DFT results

compound; symmetry; system; method; elastic strain energy [meV/atom]; half-trace of the in-plane stress tensor (compression negative) [GPa]
Al1 Mo5; Cmmm, orthorhombic; +0.75% biaxial strain in the (010) plane; EAM (force field); 1.973; 2.614